bcc Mo Σ11 (113)[1-10] symmetric tilt grain boundary containing B, Mo-site substitution at the site of greatest compression, GB area per solute 0.99 nm² | r²SCAN (remark: this method missed its lab check) | energy change on moving the solute from an interstitial site in bulk Mo to the segregation site -2.40 eV